Computed values

Within r2SCAN-L, IrNiSi (P4/nmm) is found to have a density of electronic states g(E) within roughly 0.2 eV on either side of the Fermi level of 0.815 states/eV per atom.